{"compound": "titanium ruthenium antimonide Ti16Ru15Sb", "space_group": "Fm-3m", "method": "GGA-PBEsol", "formation energy [eV/atom]": -0.7}
{"compound": "CsW2O6F", "space_group": "C2", "method": "r²SCAN+rVV10", "formation energy [eV/atom]": -2.5}
{"compound": "copper aluminum oxide Cu2AlO4", "space_group": "Fd-3m", "method": "r²SCAN", "formation energy [eV/atom]": -1.5}
{"compound": "Ba4CeMn3(PO4)8", "space_group": "C2/m", "method": "r²SCAN+U", "formation energy [eV/atom]": -2.7}
{"compound": "zinc beryllium selenide ZnBe15Se16", "space_group": "C2/m", "method": "r²SCAN", "formation energy [eV/atom]": -0.4}
{"compound": "chromium niobium oxide CrNb14O15", "space_group": "Pmmm", "method": "r²SCAN", "formation energy [eV/atom]": -2.2}
{"compound": "TaWCoPb intermetallic", "space_group": "I4/mmm", "method": "r²SCAN", "formation energy [eV/atom]": 0.0}
{"compound": "Mg7Pt8Tl intermetallic", "space_group": "P4/mmm", "method": "r²SCAN", "formation energy [eV/atom]": -0.8}
{"compound": "Cu9Sn8 intermetallic", "space_group": "Fmm2", "method": "r²SCAN", "formation energy [eV/atom]": 0.0}
{"compound": "nickel gallium silicide Ni2GaSi3", "space_group": "C2221", "method": "r²SCAN", "formation energy [eV/atom]": -0.3}
{"compound": "sodium gallium oxide NaGaO2", "space_group": "Pnma", "method": "r²SCAN+rVV10", "formation energy [eV/atom]": -2.1}
{"compound": "Li2CuGa4 intermetallic", "space_group": "P4/mmm", "method": "r²SCAN", "formation energy [eV/atom]": -0.2}
{"compound": "KIr2Sb2", "space_group": "I4/mmm", "method": "r²SCAN+rVV10", "formation energy [eV/atom]": -0.3}
{"compound": "actinium ruthenium silicide AcRu2Si2", "space_group": "I4/mmm", "method": "r²SCAN", "formation energy [eV/atom]": -0.9}
{"compound": "RbTi2(PO4)3", "space_group": "P213", "method": "r²SCAN", "formation energy [eV/atom]": -2.8}
{"compound": "strontium calcium cadmium fluoride SrCaCdF6", "space_group": "P4/nmm", "method": "r²SCAN", "formation energy [eV/atom]": -3.7}